Calculated properties

Within rVV10, VNi2Te6 (C2/m) (under 6 GPa) is found to have a volume per atom of 23.2 Å^3/atom.
Ta6PdPt (Pm-3) (-0.8% uniaxial strain along [111]) was studied in SevenNet-0 (machine-learned potential), where its volume per atom equals 17.6 Å^3/atom.
Cu8Ru (I4/mmm) was studied in rMS-RPBEl, where its volume per atom equals 11.8 Å^3/atom.
Mg3Ni2PdGa3 (P-6) (uniaxially strained by +1% along [11-20]) was studied in optPBE-vdW (remark: doubtful: it relaxed to a cell whose proportions differ from the given one's by over 8%), where its volume per atom equals 15.8 Å^3/atom.
Na2RuBr6 (R-3) was studied in optPBE-vdW, where its volume per atom equals 28.7 Å^3/atom.
Ag8Li (P-3m1) was studied in r2SCAN, where its volume per atom equals 17.1 Å^3/atom.
Ca2Ag7AuP4 (Pm) (-1.2% biaxial strain parallel to (001)) was studied in PBEsol, where its volume per atom equals 17.7 Å^3/atom.
Within r2SCAN, MgC2 (magnesium acetylide) (P42/mnm) (+0.75% biaxial strain parallel to (110)) is found to have a volume per atom of 12.8 Å^3/atom.
Within PET-OMAD-S (machine-learned potential), CaZnO2 (Pmmn) is found to have a volume per atom of 11.5 Å^3/atom.
Zn3CdGa2N2O4 (P1) (uniaxially strained by -1.5% along [100]) was studied in PBEsol, where its volume per atom equals 12.3 Å^3/atom.
RhNiAl (Fmmm) was studied in PBEsol, where its volume per atom equals 14.8 Å^3/atom.
Sr6SnSiNF (F-43m) was studied in r2SCAN, where its volume per atom equals 27.5 Å^3/atom.